First-principles data

r²SCAN-D4//ωB97X-D3(BJ) run on dissociative electron attachment to gas-phase GeF4(OH2) yielding F⁻ and GeF3(OH2) (remark: not checked against measurements) finished: thermochemical threshold energy at 0 K = 1.82 eV